Co5Mo3 intermetallic (P4/mmm, tetragonal) was studied in SevenNet-l3i5 (machine-learned potential) (remark: not the ground state; doubtful: it relaxed to a cell whose proportions differ from the given one's by over 8%), where its C44 equals 97.51 GPa and its VRH Poisson's ratio equals 0.401.